## As4 Hf2 Pd4 Zr1 (I-42m)
r²SCAN results
calculated E_g: 0.65 eV

## Ag1 B1 C4 N1 P3 (R3m)
PET-MAD-S 1.6 (machine-learned potential) results
Γ-point frequency of the computational cell's topmost phonon branch: 2210 1/cm

## Mo1 Pt1 Se6 V1 (Cm)
rVV10 results
atomic volume: 21.2 A^3/atom

## Ge1 Ti1 Y1 (I4/mmm), (100) surface, 4.0 Å film
SevenNet-0 (machine-learned potential) results
specific surface energy: 1.31 J/m2